anhydrite (CaSO4), neutral Ca-site vacancy (VCa), calculated in a cell of 48 atoms / r²SCAN+rVV10 / M_tot per cell: 2 μ_B / largest atomic spin magnetic moment: 0.130 μ_B
BP, S substituting for P in a sheet, 1 in 16 / r2SCAN (remark: doubtful) / M_tot per cell: 1 μ_B
monoclinic WO3 (space group P2_1/c), N atom occupying an O lattice site (NO) (site 3 of 3), 4.17% N doping / PBE / M_tot per cell: 1 μ_B / largest atomic spin magnetic moment: 0.625 μ_B
trigonal TiPb2S6 (space group P-3m1), Al atom occupying a Pb lattice site (AlPb), 1/8 substitution / LDA (remark: doubtful) / M_tot per cell: 0.000 μ_B / largest atomic spin magnetic moment: 0.000 μ_B